Computed values

Within rev-vdW-DF2, the band of the Hf-Cl stretch of Cl bonded to Hf (the lower in wavenumber of 2 such; one mode per cell) at the reacting site after the step S-H* + HfCl4 → S-HfCl3* + HCl on SH/H-terminated Ge(100)-(2×1) (one of each per dimer, all SH on the same side of the dimer row) (1.3 nm² per periodic cell) (remark: not checked against measurements; the product may have lower forms) is found to have an IR intensity per cell with the field normal to the surface of 0.7 km/mol.
The band of the O-H stretch of hydrogen-bonded OH bonded to Si (one mode per cell) at the reacting site after the step O-H* + O-HfBr3* → (O)2HfBr2* + HBr (earlier: HfBr4 binds at O-H and loses Br as HBr) on amorphous SiO2 slab bearing 4.1 OH per square nanometer of surface (1.5 nm² per periodic cell) was studied in GGA-PBEsol (remark: not checked against measurements; one small patch, and a learned potential made the glass; the product may have lower forms), where its IR intensity per cell with the field normal to the surface equals 1.9 km/mol.
The band of the antisymmetric Si-N stretch of NH2 bonded to two Si (one mode per cell) at the reacting site after the step N-H* + MoF6 → N-MoF5* + HF on β-Si3N4(0001) surface terminated with 6.0 NH2 and 6.0 NH per nm² (1.5 nm² per periodic cell) was studied in GGA-PBEsol (remark: not checked against measurements; other bonds also changed, which the equation doesn't show; the product may have lower forms; less sure, as it couples to atoms that were held), where its IR intensity per cell with the field normal to the surface equals 1.5 km/mol.
The band of the C-H stretch of CH bonded to two C and Ru (4 modes per cell) at the reacting site before the step C5H5* → C5H4* + H* (earlier: Cp is adsorbed alone) on clean Ru(0001) surface (1.0 nm² per periodic cell) was studied in GGA-PBEsol (remark: not checked against measurements), where its IR intensity per cell with the field normal to the surface equals 0.0 km/mol.
Within rev-vdW-DF2, the band of the O-H stretch of hydrogen-bonded OH bonded to two Al (mixed with the O-H stretch of weakly hydrogen-bonded OH bonded to two Al; one mode per cell) at the reacting site after the step O-H* + SiH2Cl2 → O-SiH2Cl* + HCl on (0001)-oriented α-Al2O3 with a hydroxylated surface (15.3 bridging OH sites/nm²) (1.4 nm² per periodic cell) (remark: not checked against measurements; the product may have lower forms) is found to have an IR intensity per cell with the field normal to the surface of 42 km/mol.
Within GGA-PBEsol, the band of the antisymmetric Si-C stretch of CH3 bonded to Si (mixed with the rock of CH3 bonded to Si; skeletal bend at Si bonded to two C, N and O; one mode per cell) at the reacting site after the step SiMe2(NMe2)2 → SiMe2(NMe2)* + NMe2* on pristine m-HfO2(-111) surface (1.3 nm² per periodic cell) (remark: not checked against measurements; the product may have lower forms; rough, from few k-points) is found to have an infrared intensity per cell, sum of the two in-plane polarizations of 110 km/mol.
Within rev-vdW-DF2, the band of the Si-Cl stretch of Cl bonded to Si (one mode per cell) at the reacting site after the step HfCl4 → HfCl3* + Cl* on p(2×2) buckled-dimer reconstruction of clean Si(100) (1.2 nm² per periodic cell) (remark: not checked against measurements; the product may have lower forms) is found to have an IR intensity per cell with the field normal to the surface of 15 km/mol.
The band of the antisymmetric deformation of CH3 bonded to Si (6 modes per cell) at the reacting site after the step SiMe3(NMe2) → SiMe3* + NMe2* on W(110) with O occupying threefold hollows at half-monolayer coverage, (2×1) (1.1 nm² per periodic cell) was studied in GGA-PBEsol (remark: not checked against measurements; the product may have lower forms), where its IR intensity per cell with the field normal to the surface equals 7.2 km/mol.
The band of the bend of OH bonded to Ga (the lower in wavenumber of 2 such; one mode per cell) at the reacting site before the step O-H* + WF6 → O-WF5* + HF on amorphous InGaZnO4 with 6.9 OH per nm² (1.2 nm² cell) was studied in GGA-PBEsol (remark: not checked against measurements; one small patch, and a learned potential made the glass; rough, from few k-points), where its infrared intensity per cell, sum of the two in-plane polarizations equals 87 km/mol.